First-principles data

PBE+rVV10L run on PbSi4CGe4 in R3m, at 6 GPa finished: volume per atom = 19.1 Å³/atom